Crystal, System, Theory, q_Bader(Au) [e], m_Hirshfeld(Au) [Bohr magnetons], Spin moment of the whole cell (N↑ − N↓) [Bohr magnetons], Shortest Au-B distance [Å]
"single Au atom on defective monolayer h-BN (free-standing, 4-atom vacancy: one B and its three first neighbours)", where it lands, r2SCAN+rVV10, -0.58, 0.57, 1, 2.10